First-principles data

At the GLLB-SC level, SnHfO2S (P4/mmm) (at 4 gigapascals) shows a me* of 0.16 m0.

According to r2SCAN, cubic K3Sb (at 3 gigapascals) has a me* of 0.19 m0.

At the LDA level, CsSrCl3 (Cm) shows a me* of 0.39 m0.

According to PBEsol, CdAl4As4S (R3m) (remark: doubtful) has a me* of 0.12 m0.

At the PW91 level, TiSiC2 (P63mc) (in the HfSiC2 lattice) shows a me* of 0.49 m0.

At the r²SCAN+rVV10 level, a sheet of TiBr2 (+2.4% uniaxial strain along a shortest lattice vector, other dimensions held) (remark: doubtful: the gap is so narrow that the bands may be inverted) shows a me* of 1.58 m0.

According to PBEsol, Y2GeSiO7 (C2/m) (C2/m configuration, 100% heteroatomic pairs) has a me* of 0.48 m0.

According to PBE+D3(BJ), WSe3 (P4/ncc) (-1% biaxial strain in the (001) plane) has a me* of 0.30 m0.

At the r2SCAN level, CdZn2Sc2O6 (R3m) shows a me* of 0.38 m0.

According to r2SCAN, LaYAl2O6 (P4/mmm) has a me* of 0.51 m0.

At the SCAN level, ordered Sn0.25Ge0.125Si0.625 (Cmm2) shows a me* of 0.31 m0.

At the PBE+D3 level, α-CsPbBr3 shows a me* of 0.21 m0.

At the rev-vdW-DF2 level, ordered Sn0.875Ge0.125O (Cm) shows a me* of 0.35 m0.

At the r2SCAN level, ordered Ba0.5Ca0.5HfO3 (P4/mmm) shows a me* of 0.49 m0.

At the LDA level, 4H-ZnS (P63mc) shows a me* of 0.17 m0. As measured, ZnS (hexagonal (C6v)) has an electron mass of 0.28 m_e (single crystal).

According to PBE, Sr2TiSnO6 (Fm-3m) (+3% uniaxial strain along [110], other dimensions held) (remark: doubtful) has a me* of 1.03 m0.

According to PBEsol, ordered Sr0.5Ca0.5ZrO3 (P4/mmm) has a me* of 0.50 m0.

At the r2SCAN level, LiH2OCl (Cmcm) (biaxial ε∥ = +1.5%, (100) plane) shows a me* of 0.47 m0.

At the PBE level, LiLaTi2O6 (I-42m) (remark: doubtful) shows a me* of 0.74 m0.

At the SCAN level, LiNbO3 (C2/m) (remark: doubtful) shows a me* of 1.40 m0.

According to GLLB-SC, MgSn2GeO4 (Cm) has a me* of 0.66 m0.

According to WC, BiLuO3 (P3m1) has a me* of 0.38 m0.

At the WC level, ordered Sc0.25Al0.75N (P3m1) (at 16 gigapascals) shows a me* of 0.84 m0.

At the LDA+U level, Ba2PbTi3O9 (P-3m1) shows a me* of 0.67 m0.